Calculated properties

rev-vdW-DF2 predicts that HgCN2 (P21/c) has an electron effective mass m* of 1.07 m_0. BEEF-vdW gives Lu3Ga2Al2N7 (R3m) an electron effective mass m* of 0.31 m_0. GLLB-SC predicts that Zn$_{2}$PN$_{3}$ (Cmc2$_{1}$, No. 36) (under uniaxial strain of +2.4% in the [100] direction, other dimensions fixed) has an electron effective mass m* of 0.32 m_0. hybrid DFT (HSE06) gives LiNa$_{2}$SbTe$_{4}$ (I$\bar{4}$, No. 82) (remark: doubtful) an electron effective mass m* of 0.62 m_0. DFT (r2SCAN) predicts that HgK$_{2}$SiTe$_{4}$ (I$\bar{4}$2m, No. 121) (under uniaxial strain of +1.5% in the [001] direction, other dimensions fixed) has an electron effective mass m* of 0.36 m_0. SCAN predicts that TlZnN$_{3}$O$_{6}$ (R3, No. 146) (remark: doubtful) has an electron effective mass m* of 3.68 m_0. hybrid DFT (HSE06) predicts that cesium tetrafluoroantimonate(III) (CsSbF$_{4}$) (C2, No. 5) (keeping the CsAsF$_{4}$ lattice) has an electron effective mass m* of 1.14 m_0. DFT (PBEsol) gives MgBe7S5Se3 (P3m1) an electron effective mass m* of 0.51 m_0. DFT (r2SCAN) predicts that La$_{2}$Zr$_{2}$Se$_{7}$ (lanthanum zirconium selenide) (Fd$\bar{3}$m, No. 227) has an electron effective mass m* of 0.31 m_0. DFT (PBEsol) gives vacancy-ordered double perovskite cesium tin(IV) chloride an electron effective mass m* of 0.54 m_0. PBEsol+D3(BJ) predicts that In2Ga4SeS5 (Cm) (+5.4% shear strain between [010] and [100]) has an electron effective mass m* of 0.16 m_0. DFT (PBEsol) predicts that delafossite CuInO2 (R-3m) (+4.5% shear strain between [1-100] and [11-20]) has an electron effective mass m* of 0.50 m_0. hybrid DFT (HSE06) predicts that Na$_{2}$InH$_{5}$ (sodium indium hydride) (P4/mmm, No. 123) has an electron effective mass m* of 0.38 m_0. r2SCAN+D3(BJ)-ATM gives C$_{8}$H$_{4}$I$_{2}$O$_{2}$ (C2/c, No. 15) an electron effective mass m* of 1.31 m_0. mBEEF gives C$_{22}$H$_{24}$S$_{2}$ (P$\bar{1}$, No. 2) (remark: doubtful: the result may owe much to the strain of another method's geometry) an electron effective mass m* of 5.01 m_0. OFR2 predicts that CdTiSO6 (P-31c) has an electron effective mass m* of 1.05 m_0.